Calculated properties

| compound | symmetry | case | theory | remark | result |
|---|---|---|---|---|---|
| gallium monoarsenide | - | Si–vacancy defect pair (Si_Ga–Va_Ga), charge -1, spin 1/2, about C1 symmetry, nucleus: As with 3 Ga at 2.45 Å, with the most spin | DD-PBE0 on HSE06 geometries | - | net spin on the atom (in its Voronoi cell) 0.357 electrons |
| hafnium(IV) silicate | I4_1/amd | Al–F defect pair (Al_Si–F_O), charge -1, spin 1/2, about Cs symmetry, nucleus: Hf with 7 O at 2.14 to 2.32 Å and 1 F at 2.23 Å, with the most spin | DD-PBE0 on HSE06 geometries | this charge is never the stable one | net spin on the atom (in its Voronoi cell) 0.678 electrons |
| elemental silicon | - | Pt–Se defect pair (Pt_Si–Se_Si), charge 0, spin 1, about C3v symmetry, nucleus: Se with 3 Si at 2.42 Å and 1 Pt at 2.50 Å, part of the defect, 2.5 Å from the atom with the most spin | r2SCAN on HSE06 geometries | the ground state is unsure; sensitive to the k-mesh | net spin on the atom (in its Voronoi cell) 0.030 electrons |
| ferroelectric orthorhombic hafnium dioxide | - | Sc–Ta defect pair (Sc_Hf–Ta_Hf), charge -1, spin 1/2, about C1 symmetry, nucleus: Hf with 7 O at 2.04 to 2.23 Å, 3.45 Å from the atom with the most spin | r2SCAN on HSE06 geometries | the electron may be partly the host's own | net spin on the atom (in its Voronoi cell) 0.008 electrons |
| 4H-carborundum | P6_3mc | Al–Al defect pair (Al_Si–Al_Si), 4H polytype, charge 0, spin 1, on the quasi-cubic site of Si and the quasi-cubic site of Si, about Cs symmetry, nucleus: Si with 4 C at 1.83 to 1.90 Å, 1.83 Å from the atom with the most spin | r2SCAN on HSE06 geometries | the ground state is unsure; probably depends on the cell's size | net spin on the atom (in its Voronoi cell) 0.000 electrons |
| alpha-quartz silicon(IV) oxide | - | Al–S defect pair (Al_Si–S_O), charge +2, spin 1/2, about C1 symmetry, nucleus: Si with 3 O at 1.58 to 1.59 Å and 1 S at 2.35 Å, 2.35 Å from the atom with the most spin | r2SCAN on HSE06 geometries | - | net spin on the atom (in its Voronoi cell) -0.003 electrons |
| monoclinic zirconium oxide | P2_1/c | Ga–Ta defect pair (Ga_Zr–Ta_Zr), charge -1, spin 1/2, about C1 symmetry, nucleus: Zr with 7 O at 2.06 to 2.33 Å, 3.27 Å from the atom with the most spin | PBEsol on HSE06 geometries | - | net spin on the atom (in its Voronoi cell) 0.086 electrons |
| β-Si3N4 | P63/m | Ge on Si's site next to P on Si's site, charge 0, spin 1/2, about C1 symmetry, nucleus: Si with 4 N at 1.72 to 1.74 Å, 5.93 Å from the atom with the most spin | DD-PBE0 on HSE06 geometries | this charge is never the stable one | net spin on the atom (in its Voronoi cell) 0.009 electrons |
| gallium monophosphide | - | Tc substituting for Ga, charge -1, spin 1/2, about C3v symmetry, nucleus: Ga with 4 P at 2.34 to 2.36 Å, 3.79 Å from the atom with the most spin, mean of 3 alike | PBEsol on HSE06 geometries | - | net spin on the atom (in its Voronoi cell) 0.008 electrons |
| germanium | - | substitutional Cu dopant, at the measured lattice, charge -1, spin 1, about C3v symmetry, nucleus: Ge with 4 Ge at 2.44 to 2.45 Å, 3.96 Å from the atom with the most spin, mean of 3 alike | PBEsol on HSE06 geometries | the ground state is unsure; probably depends on the cell's size; sensitive to the k-mesh | net spin on the atom (in its Voronoi cell) 0.018 electrons |
| hexagonal lanthanum(III) oxide | - | Ti substituting for La, charge +2, spin 1/2, about Cs symmetry, nucleus: La with 7 O at 2.35 to 2.83 Å, 4.98 Å from the atom with the most spin, mean of 2 alike | HSE | - | net spin on the atom (in its Voronoi cell) 0.000 electrons |
| aluminium nitride | - | Si–Zn defect pair (Si_Al–Zn_Al), charge +1, spin 1/2, about C1 symmetry, nucleus: Si with 4 N at 1.74 to 1.79 Å, part of the defect, 3.76 Å from the atom with the most spin | DD-PBE0 on HSE06 geometries | - | net spin on the atom (in its Voronoi cell) 0.000 electrons |
| hafnium zirconate | Pc | F–Y defect pair (F_O–Y_Hf), polar orthorhombic phase, Hf and Zr in alternate (001) planes, charge +1, spin 1/2, on the O site with 2 Hf and 1 Zr at a mean 2.11 Å, about C1 symmetry, nucleus: Zr with 7 O at 2.09 to 2.26 Å, 2.12 Å from the atom with the most spin | r2SCAN on HSE06 geometries | a lower, rearranged state exists | net spin on the atom (in its Voronoi cell) -0.010 electrons |
| rutile tin(IV) oxide | P4_2/mnm | Co substituting for Sn, charge 0, spin 1/2, about D2h symmetry, nucleus: Sn with 6 O at 2.06 to 2.07 Å, 5.74 Å from the atom with the most spin, mean of 8 alike | r2SCAN on HSE06 geometries | - | net spin on the atom (in its Voronoi cell) 0.000 electrons |
| ZrSiO4 | I41/amd | P on Si's site next to a vacancy of O, charge 0, spin 1/2, about Cs symmetry, nucleus: Si with 4 O at 1.62 to 1.63 Å, 7.3 Å from the atom with the most spin | r2SCAN on HSE06 geometries | - | net spin on the atom (in its Voronoi cell) 0.002 electrons |
| wurtzite GaN | P63mc | Al on Ga's site next to Fe on Ga's site, charge 0, spin 5/2, about C1 symmetry, nucleus: Fe with 4 N at 1.96 to 1.97 Å, part of the defect and with the most spin | HSE | - | net spin on the atom (in its Voronoi cell) 4.138 electrons; net s spin on the atom (in its PAW sphere) 0.017 electrons; net p spin on the atom (in its PAW sphere) 0.091 electrons; net d spin on the atom (in its PAW sphere) 3.937 electrons |